MnGaB (C2/m) / PET-OMat-S (machine-learned potential) / bulk modulus: 139 GPa